AlInSc2N4 (#47), under biaxial strain of -0.75% in the (001) plane / PBEsol / average electron effective mass: 0.26 m0
MoV2O8, atomically thin sheet, uniaxial strain of +1% parallel to the shortest primitive vector / r²SCAN / average electron effective mass: 0.96 m0